formula & symmetry & case & experimental value & theory & remark & result \\
\hline
Al$_{2}$PAs & P3m1, No. 156 & - & - & r²SCAN & - & a-axis lattice constant 3.943 angstrom; lattice parameter c 19.32 angstrom; crystal density 3.060 g/cm3; average nearest-neighbor distance ⟨d$_{NN}$⟩ 2.398 angstrom; smallest first-neighbour distance of aluminum 2.373 angstrom; largest Al–ligand distance in the first coordination shell 2.456 angstrom \\
body-centered cubic vanadium & - & - & - & WC & - & DOS within ~0.2 eV of E$_{F}$ 1.796 states/eV per atom; mean magnitude of the group velocity on the Fermi surface 3.899 10⁵ m/s \\
NaTl-type LiZn & Fd-3m & - & - & RPBE & - & calculated band gap 0.0 eV \\
In$_{2}$GaAsSb$_{2}$ & P3m1, No. 156 & - & - & DFT-LDA & - & lowest zone-center optical phonon frequency (negative if imaginary) 33.75 1/cm \\
PtCo2Ni & P3m1 & -1.6% uniaxial strain along [1-100] & - & PW91 & - & volume 12 Å³ per atom \\
TiO2-II & Pbcn & +0.75% biaxial strain in the (100) plane & unstrained TiO2 (anatase, I41/amd): electron mass = 1 m_e (single crystal) & GFN1-xTB (tight binding) & doubtful & m$_{e}$* 4.33 m_e \\
SrTi$_{2}$HfO$_{6}$ & R32, No. 155 & at a pressure of 3 GPa & - & HSE & - & highest spin moment of any atom 0.620 μB \\
SnSi7 & P-43m & +1% biaxial strain in the (001) plane & - & GGA-PBE & - & strain energy E$_{s}$ 1.961 meV atom⁻¹; mean in-plane stress (negative in compression) 1.412 GPa \\